{"compound": "tetragonal ZrPd₂Si₂", "space_group": "I4/mmm, #139", "method": "r²SCAN", "C11 [GPa]": 223, "C12 [GPa]": 131, "C13 [GPa]": 145, "C33 [GPa]": 278, "C44 [GPa]": 68.3, "C66 [GPa]": 82.9}
{"compound": "rhombohedral AuOF", "space_group": "R3̄, #148", "method": "r²SCAN", "C15 [GPa]": -2.9}
{"compound": "monoclinic silver metaphosphate", "space_group": "P2₁/c, #14", "method": "r²SCAN", "C44 [GPa]": 25.4, "C55 [GPa]": 19.7, "C66 [GPa]": 12.0, "C15 [GPa]": 6.6, "C25 [GPa]": 3.6, "C35 [GPa]": 8.0}
{"compound": "Y6CS5", "space_group": "C2/m", "method": "r²SCAN", "C46 [GPa]": 24.0}
{"compound": "rhombohedral silver nitrate", "space_group": "R3c, #161", "method": "r²SCAN", "C11 [GPa]": 64.2, "C12 [GPa]": 41.7, "C13 [GPa]": 21.7, "C33 [GPa]": 29.9, "C44 [GPa]": 6.0, "C14 [GPa]": 4.3}
{"compound": "double perovskite NaLa₂OsO₆", "method": "r²SCAN", "C46 [GPa]": -0.8}
{"compound": "monoclinic BaMo₃(BO₃)₄", "space_group": "C2, #5", "method": "r²SCAN+U", "C11 [GPa]": 192, "C12 [GPa]": 169, "C13 [GPa]": 113, "C22 [GPa]": 318, "C23 [GPa]": 95.5, "C33 [GPa]": 254}
{"compound": "rhombohedral Li(O₂)₄", "space_group": "R3̄m, #166", "method": "r²SCAN+rVV10", "C11 [GPa]": 39.7, "C12 [GPa]": 14.2, "C13 [GPa]": 10.6, "C33 [GPa]": 61.2, "C44 [GPa]": 12.3, "C14 [GPa]": 0.5}
{"compound": "monoclinic Ba₃AgZn₃", "space_group": "C2/m, #12", "method": "r²SCAN", "C44 [GPa]": 6.3, "C55 [GPa]": 7.8, "C66 [GPa]": 7.6, "C15 [GPa]": -1.6, "C25 [GPa]": -0.4, "C35 [GPa]": -2.6}
{"compound": "beta-sodium bisulfate", "method": "r²SCAN", "C44 [GPa]": 21.1, "C55 [GPa]": 17.2, "C66 [GPa]": 22.4, "C15 [GPa]": 1.6, "C25 [GPa]": 1.4, "C35 [GPa]": 0.5}
{"compound": "Ag2In2SiSe6", "space_group": "Cc", "method": "r²SCAN+rVV10", "C46 [GPa]": -3.6}
{"compound": "orthorhombic Zr₂Cr₄Si₅", "space_group": "Ibam, #72", "method": "r²SCAN", "C11 [GPa]": 303, "C12 [GPa]": 67.1, "C13 [GPa]": 14.1, "C22 [GPa]": 317, "C23 [GPa]": 33.9, "C33 [GPa]": 279}
{"compound": "rhombohedral CsYTe₂", "space_group": "R3̄m, #166", "method": "r²SCAN+rVV10", "C11 [GPa]": 54.6, "C12 [GPa]": 15.4, "C13 [GPa]": 20.4, "C33 [GPa]": 58.8, "C44 [GPa]": 21.7, "C14 [GPa]": 9.5}
{"compound": "tetragonal bismuth copper oxytelluride", "space_group": "P4/nmm, #129", "method": "r²SCAN", "C11 [GPa]": 139, "C12 [GPa]": 48.3, "C13 [GPa]": 52.4, "C33 [GPa]": 101, "C66 [GPa]": 34.1}
{"compound": "monoclinic Ca₂BiRhO₆", "space_group": "P2₁/c, #14", "method": "r²SCAN", "C11 [GPa]": 216, "C12 [GPa]": 130, "C13 [GPa]": 87.4, "C22 [GPa]": 261, "C23 [GPa]": 91.9, "C33 [GPa]": 246}
{"compound": "ferrosilite (ferrous metasilicate)", "space_group": "Pbca, #61", "method": "r²SCAN+U", "C44 [GPa]": 49.4, "C55 [GPa]": 64.3, "C66 [GPa]": 62.3}
{"compound": "tetragonal Ba₄Nb₄O₁₁", "space_group": "P4/mmm, #123", "method": "r²SCAN", "C11 [GPa]": 313, "C12 [GPa]": 140, "C13 [GPa]": 83.1, "C33 [GPa]": 242, "C44 [GPa]": 73.5, "C66 [GPa]": 118}
{"compound": "orthorhombic Sr₂CaPt", "space_group": "Pnma, #62", "method": "r²SCAN", "C11 [GPa]": 55.8, "C12 [GPa]": 19.8, "C13 [GPa]": 21.0, "C22 [GPa]": 35.5, "C23 [GPa]": 12.1, "C33 [GPa]": 47.6}
{"compound": "TiTe5", "space_group": "Cm", "method": "r²SCAN+rVV10", "C46 [GPa]": 1.2}
{"compound": "monoclinic Mg₄Pd₂Ga₃", "space_group": "C2/m, #12", "method": "r²SCAN", "C44 [GPa]": 55.0, "C55 [GPa]": 25.1, "C66 [GPa]": 44.0, "C15 [GPa]": -10.0, "C25 [GPa]": -4.8, "C35 [GPa]": -9.7}
{"compound": "monoclinic K₅TlBr₆", "space_group": "C2/m, #12", "method": "r²SCAN+rVV10", "C46 [GPa]": 7.7}
{"compound": "rhombohedral RbCeSe₂", "space_group": "R3̄m, #166", "method": "r²SCAN+rVV10", "C11 [GPa]": 70.8, "C12 [GPa]": 20.7, "C13 [GPa]": 23.2, "C33 [GPa]": 57.2, "C44 [GPa]": 23.4, "C14 [GPa]": 9.4}
{"compound": "orthorhombic CaAg₂SnSe₄", "space_group": "I222, #23", "method": "r²SCAN+rVV10", "C11 [GPa]": 86.6, "C12 [GPa]": 22.8, "C13 [GPa]": 33.3, "C22 [GPa]": 58.5, "C23 [GPa]": 23.5, "C33 [GPa]": 32.2}
{"compound": "triclinic C₆H₈O₆U", "space_group": "P1̄, #2", "method": "r²SCAN+rVV10", "C44 [GPa]": 11.5, "C55 [GPa]": 5.5, "C66 [GPa]": 31.9, "C14 [GPa]": 2.5, "C15 [GPa]": 0.1, "C16 [GPa]": 18.5}
{"compound": "BaAuIn2Ge", "space_group": "I4mm", "method": "r²SCAN", "C11 [GPa]": 79.1, "C12 [GPa]": 41.7, "C13 [GPa]": 44.1, "C33 [GPa]": 90.5, "C44 [GPa]": 32.8, "C66 [GPa]": 30.0}
{"compound": "tetragonal Mg₄Ga₂N", "space_group": "I4₁/amd, #141", "method": "r²SCAN", "C11 [GPa]": 157, "C12 [GPa]": 33.6, "C13 [GPa]": 40.5, "C33 [GPa]": 125, "C44 [GPa]": 70.5, "C66 [GPa]": 65.1}
{"compound": "Pt3Ga5Si", "space_group": "C2/c", "method": "r²SCAN", "C11 [GPa]": 164, "C12 [GPa]": 132, "C13 [GPa]": 122, "C22 [GPa]": 161, "C23 [GPa]": 128, "C33 [GPa]": 172}
{"compound": "Nb2Pd2Pt", "space_group": "Immm", "method": "r²SCAN", "C11 [GPa]": 409, "C12 [GPa]": 169, "C13 [GPa]": 107, "C22 [GPa]": 348, "C23 [GPa]": 196, "C33 [GPa]": 351}
{"compound": "tetragonal La₂SnSi₂", "space_group": "P4/mbm, #127", "method": "r²SCAN", "C11 [GPa]": 79.5, "C12 [GPa]": 55.4, "C13 [GPa]": 49.8, "C33 [GPa]": 136, "C44 [GPa]": 41.9, "C66 [GPa]": 30.1}
{"compound": "monoclinic C₁₂H₁₆Cl₄N₂Pd", "space_group": "C2/m, #12", "method": "r²SCAN+rVV10", "C44 [GPa]": 2.1, "C55 [GPa]": 2.4, "C66 [GPa]": 1.4, "C15 [GPa]": -0.6, "C25 [GPa]": 0.5, "C35 [GPa]": 7.1}
{"compound": "ZnS2O6F2", "space_group": "P-3", "method": "r²SCAN+rVV10", "C15 [GPa]": -0.7}
{"compound": "TiSiAs", "space_group": "P4/nmm", "method": "r²SCAN", "C11 [GPa]": 272, "C12 [GPa]": 80.0, "C13 [GPa]": 59.3, "C33 [GPa]": 270, "C44 [GPa]": 84.5, "C66 [GPa]": 141}